With r2SCAN ΔSCF, we obtain for the (Ge_Y + Vac_O) complex in C-type Y2O3 (charge +3, on the Y site with 6 O at 2.25 to 2.33 Å, atom: Ge with 4 O at 1.79 to 1.84 Å, part of the defect) (remark: such values missed their lab check) a Ge 2p XPS chemical shift vs. Ge on the Y site (q = +1) of 0.50 eV, an initial-state Ge 2p binding-energy shift with respect to the Ge_Y defect with charge +1 of 0.49 eV and a final-state screening term in ΔE_B(Ge 2p) relative to Ge_Y(q = +1) of 0.01 eV.

With PBEsol ΔSCF on r2SCAN geometries, we obtain for the (Ge_Zr + Ti_Zr) complex in monoclinic ZrO2 (charge -2, atom: Ge with 3 O at 1.92 to 2.02 Å, part of the defect) (remark: such values missed their lab check) a Ge 2p XPS chemical shift vs. Ge on the Zr site (q = 0) of -1.85 eV.

Calculations on Ge replacing Si complexed with vanadium replacing Si in 4H-SiC (4H polytype, charge +1, on the Si site with 4 C at 1.89 to 1.90 Å and the Si site with 4 C at 1.88 to 1.89 Å, atom: Ge with 4 C at 1.95 to 1.99 Å, part of the defect) with HSE06 ΔSCF on r2SCAN geometries (remark: such values missed their lab check) yield a Ge 2p XPS chemical shift vs. Ge on the Si site (q = 0) of 0.49 eV.

Calculations on a Ge atom (bonded to 2 Ge at 2.46 Å and 1 Si at 2.46 Å; 3.6 Å from the defect's centre; 4.7 Å into the Si0.5Ge0.5 from the interface) at a Si vacancy (charge -2; 2.1 Å into the Si0.5Ge0.5 from the interface) in a stack of fully strained Si0.5Ge0.5 on Si(001) with HSE06 ΔSCF (remark: atoms' shifts narrowly missed their lab check; one small model of the interface) yield a ΔE_B(Ge 2p) with respect to the mean E_B inside the Si0.5Ge0.5 without the defect of -0.94 eV.

With PBEsol ΔSCF on r2SCAN geometries, we obtain for Ga on Ge's site next to a vacancy of Ge in diamond-cubic Ge [Fd-3m] (at the measured lattice, charge -3, atom: Ge with 1 Ga at 2.42 Å and 3 Ge at 2.44 to 2.47 Å, 2.4 Å from the defect) (remark: such values missed their lab check; one k-point can split like atoms by about 0.3 eV; less sure, as charge may have moved towards the hole) a change in germanium 2p binding energy from its perfect-crystal value of -0.70 eV.